First-principles data

- cubic Ba2Pb [Fm-3m]: r2SCAN+rVV10 G-modulus 10 GPa, Young's modulus E 25 GPa
- Sr2Pt3O8 [R-3m]: PBE ΔH_f -1.34 eV per atom
- hexagonal KFeH3 [P63/mmc]: r²SCAN (remark: the magnetic order is undecided) highest magnetic moment on any atom 1.95 Bohr magnetons, magnetization 0.39 T, modulus of the electron spin polarization P(E_F) 47 %, energy change from FM to the most stable non-FM ordering 1.3 meV per magnetic atom
- orthorhombic CsNaTiO3 [Cmcm]: r2SCAN+rVV10 bulk modulus K 68 GPa
- tetragonal BaMgSb [P4/nmm]: r2SCAN+rVV10 ΔH_f -0.83 eV per atom
- monoclinic Y2ScAlO6 [P21/c]: PBE ΔH_f -3.40 eV per atom
- Ta2V3Co [P63/mmc]: r²SCAN mean atomic volume 14.3 Å^3/atom
- monoclinic LiMgMn2O4 [C2/c]: PBE+U ΔH_f -2.26 eV per atom
- rhombohedral LuAuO2 [R-3m]: r2SCANh mean atomic volume 15.6 Å^3/atom
- Ba3Ir2O9 [R-3m]: r²SCAN highest magnetic moment on any atom 0.92 Bohr magnetons, magnetization 0.00 T, energy change from FM to the most stable non-FM ordering -139 meV per magnetic atom
- tetragonal Zn(NH2)2 [I-42d]: PBE magnetization M 0.00 Bohr magnetons per atom
- monoclinic La2Bi4O6Te3 [C2/m]: r2SCAN+D4 mean atomic volume 20.8 Å^3/atom
- rhombohedral SrBe2TeO6 [R-3]: r²SCAN mean atomic volume 11.9 Å^3/atom
- ilmenite-type TlSbO3: r2SCAN+rVV10 density ρ 7.21 g/cm3, signed distance to the hull of all other phases (positive above) -82 meV per atom, E_coh 4.17 eV per atom
- orthorhombic Sc8ZrTe [Cmc21]: PBEsol density ρ 4.15 g/cm3, density of states at the Fermi level 1.34 per eV per atom
- tetragonal Cs2SnBi2 [P42/mcm]: HSE06 ΔH_f -0.34 eV per atom
- ScCrF5 [C2/m]: r2SCAN+U+rVV10 (remark: the magnetic order is undecided) highest magnetic moment on any atom 3.04 Bohr magnetons, magnetization 0.45 T, energy change from FM to the most stable non-FM ordering 0.0 meV per magnetic atom
- orthorhombic germanium dibromide [Pmn21]: AFQMC on cohesion (against r2SCAN+rVV10) AFQMC correction to the cohesive energy -0.03 eV per atom
- hexagonal LiBaSb [P63/mmc]: HSE06 calculated smallest direct band-gap energy E_g,dir 1.46 eV, density ρ 4.63 g/cm3
- monoclinic MgZn8P6 [C2/m], no spin: r²SCAN mean atomic volume 17.4 Å^3/atom
- Y2NiFeO6 [P21/c]: r2SCAN+U density ρ 5.88 g/cm3
- LiMnNbO4 [Imma]: r2SCAN+U ΔH_f -2.57 eV per atom
- cubic GaNb4S8 [F-43m]: PBE density ρ 4.54 g/cm3, signed distance to the hull of all other phases (positive above) 35 meV per atom, E_coh 5.27 eV per atom, density of states at the Fermi level 0.51 per eV per atom
- orthorhombic Zr5SnSb3 [Cmcm]: r²SCAN density ρ 7.79 g/cm3, signed distance to the hull of all other phases (positive above) 5 meV per atom, E_coh 5.13 eV per atom, density of states at the Fermi level 0.60 per eV per atom